First-principles data

Calculations on Pd18Tl2In25 (Cm, no. 8) (middle pair) with GGA-PBEsol (remark: doubtful: the reference from which the result counts may be unsound) yield an interaction energy of the pair (negative for attraction) of 0.109 eV.
With HSE, we obtain for In3Zn2Ga10P15 (P1, no. 1) (closely spaced dopants) (remark: doubtful: it includes the strain energy of another functional's geometry) an interaction energy of the pair (negative for attraction) of 0.020 eV.
With PET-MAD-S 1.6 (machine-learned potential), we obtain for Ba9LaAu4Bi2 (P1) (close pair) an interaction energy of the pair (negative for attraction) of -0.429 eV.
Calculations on Li6Nb2PO6 (P1) (close pair) with r²SCAN+rVV10 (remark: doubtful: the reference from which the result counts may be unsound) yield an interaction energy of the pair (negative for attraction) of -0.238 eV.
Calculations on Nb8MoRh7 (Cmmm, no. 65) (widely separated impurity pair) with GGA-PBEsol (remark: doubtful) yield an interaction energy of the pair (negative for attraction) of -0.416 eV.
Calculations on Ga8BiSe7 (P-3m1, no. 164) (middle pair) with vdW-DF (remark: doubtful: it includes the strain energy of another functional's geometry) yield an interaction energy of the pair (negative for attraction) of -0.128 eV.
Calculations on Zr6V5BiC2 (R3m) (middle pair) with HSE (remark: doubtful: it includes the strain energy of another functional's geometry) yield an interaction energy of the pair (negative for attraction) of -0.073 eV.
Calculations on Ni6V6O19Cl2 (P1, no. 1) (closely spaced dopants) with r²SCAN+rVV10 (remark: doubtful: it includes the strain energy of another functional's geometry) yield an interaction energy of the pair (negative for attraction) of -0.723 eV.